First-principles data

diamond-cubic Ge [Fd-3m], N on Ge's site next to S on Ge's site, at the measured lattice, charge +1
functional: r2SCAN
average net Bader charge of 3 germanium atoms at a distance of 2.7 Å from the defect centre: 0.51 e
average net Bader charge of 3 germanium atoms at a distance of 3.3 Å from the defect centre: 0.25 e
average net Bader charge of 5 germanium atoms at a distance of 4.0 Å from the defect centre: 0.00 e
average net Bader charge of 3 germanium atoms at a distance of 4.9 Å from the defect centre: -0.01 e